r²SCAN+SOC run on LuScAu₂O₆ (space group P2/m), +1.5% (100) biaxial strain finished: strain energy per atom = 6.608 meV/atom, average in-plane stress (tensile positive) = 5.172 GPa
PET-OMAD-S (machine-learned potential) run on rutile stannic oxide (space group P4₂/mnm), -1.5% [110] uniaxial strain finished: strain energy per atom = 2.771 meV/atom, applied uniaxial stress (σ > 0 for tension) = -4.965 GPa
r²SCAN+rVV10 run on Na2LaO6I (space group R-3), +2% biaxial strain in the (11-20) plane finished: strain energy per atom = 5.831 meV/atom, average in-plane stress (tensile positive) = 3.292 GPa
LDA run on CdPbF₆ (space group R3̄), +3% (0001) biaxial strain, out-of-plane dimension fixed finished: strain energy per atom = 5.815 meV/atom, average in-plane stress (tensile positive) = 1.919 GPa
PBEsol run on ScAlN₂ (space group P4̄m2), +1% (001) biaxial strain finished: strain energy per atom = 1.236 meV/atom, average in-plane stress (tensile positive) = 1.660 GPa
PBEsol run on c-Zr3N4 (space group I-43d), -2% biaxial strain in the (001) plane finished: strain energy per atom = 14.17 meV/atom, average in-plane stress (tensile positive) = -11.07 GPa
PBEsol run on K₂TlVSe₄ (space group I4̄2m), -2% [001] uniaxial strain finished: strain energy per atom = 2.157 meV/atom, applied uniaxial stress (σ > 0 for tension) = -1.199 GPa
LDA run on B₆P₂AsSb₃ (space group P3m1), -1.6% (101̄0) biaxial strain finished: strain energy per atom = 8.048 meV/atom, average in-plane stress (tensile positive) = -5.617 GPa
r²SCAN run on ZnS (space group P3m1), +0.8% biaxial strain in the (0001) plane finished: strain energy per atom = 1.250 meV/atom, average in-plane stress (tensile positive) = 1.263 GPa
r²SCAN run on Mg₄SeTe₃ (space group R3m), -1.6% (0001) biaxial strain finished: strain energy per atom = 3.743 meV/atom, average in-plane stress (tensile positive) = -1.196 GPa
PBEsol run on Cs3RbBr4 (space group Cmmm), +3% uniaxial strain along [001], other dimensions held finished: strain energy per atom = 2.419 meV/atom, applied uniaxial stress (σ > 0 for tension) = 0.558 GPa
MACE-MPA-0 (machine-learned potential) run on VPd (space group Pmma), +0.75% [100] uniaxial strain finished: strain energy per atom = 0.529 meV/atom, applied uniaxial stress (σ > 0 for tension) = 1.572 GPa
MACE-MPA-0 (machine-learned potential) run on CrCuTe4 (space group P2/m), +3% biaxial strain in the (100) plane finished: strain energy per atom = 9.007 meV/atom, average in-plane stress (tensile positive) = 1.745 GPa
PET-OMAD-S (machine-learned potential) run on InGaN₂ (space group P3m1), uniaxial ε_[0001] = -3%, ε_⊥ = 0 finished: strain energy per atom = 11.59 meV/atom, applied uniaxial stress (σ > 0 for tension) = -9.296 GPa
MACE-MPA-0 (machine-learned potential) run on BaAuO₂ (space group P6₃/mmc), +2.25% [0001]/[112̄0] shear strain finished: strain energy per atom = 0.275 meV/atom, shear stress τ = 0.162 GPa
PET-MAD-S 1.6 (machine-learned potential) run on V₄WRu (space group Cmmm), -3% (001) biaxial strain, out-of-plane dimension fixed finished: strain energy per atom = 32.18 meV/atom, average in-plane stress (tensile positive) = -13.23 GPa
LDA run on CsPbBr3 (space group R-3c), -1.5% biaxial strain in the (0001) plane finished: strain energy per atom = 1.677 meV/atom, average in-plane stress (tensile positive) = -0.466 GPa
MEAM (force field) run on wurtzite AlN (space group P63mc), +0.75% shear strain between [0001] and [1-100] finished: strain energy per atom = 0.127 meV/atom, shear stress τ = 0.519 GPa
r²SCAN run on dicopper oxide (space group Pn3̄m), +2.25% [111] uniaxial strain finished: strain energy per atom = 0.357 meV/atom, applied uniaxial stress (σ > 0 for tension) = 0.395 GPa
PET-OMAD-S (machine-learned potential) run on monteponite (cadmium(II) oxide), +1.6% (001) biaxial strain, out-of-plane dimension fixed finished: strain energy per atom = 6.031 meV/atom, average in-plane stress (tensile positive) = 4.502 GPa
PBEsol run on potassium tantalum oxide (space group Pm3̄m), +1.8% [001]/[110] shear strain finished: strain energy per atom = 1.276 meV/atom, shear stress τ = 1.794 GPa
PET-OMat-S (machine-learned potential) run on rock salt zinc(II) selenide, +3% (001) biaxial strain finished: strain energy per atom = 12.36 meV/atom, average in-plane stress (tensile positive) = 3.025 GPa
PBEsol run on orthorhombic LaYO3 (space group Pnma), +2.4% biaxial strain in the (001) plane, other dimensions held finished: strain energy per atom = 16.39 meV/atom, average in-plane stress (tensile positive) = 6.937 GPa
PBEsol run on Rb₂LiRhBr₆ (space group P3̄m1), +2% [112̄0] uniaxial strain finished: strain energy per atom = 0.759 meV/atom, applied uniaxial stress (σ > 0 for tension) = 0.398 GPa